Computed values

With r²SCAN on HSE06 geometries, we obtain for Mn_Al in alpha-Al2O3 (charge state +1, total spin 3/2, approximate point group C3) a summed spin population Σρ(Al) of 0.03 electrons, a summed spin population Σρ(Mn) of 2.82 electrons and a summed spin population Σρ(O) of 0.15 electrons.
Calculations on H_i–Ti_Al in AlN (-2 charge state, spin-1, near-Cs symmetry) with HSE yield a summed spin population Σρ(Al) of 0.16 electrons, a summed spin population Σρ(H) of 0.10 electrons, a summed spin population Σρ(N) of 0.23 electrons and a summed spin population Σρ(Ti) of 1.51 electrons.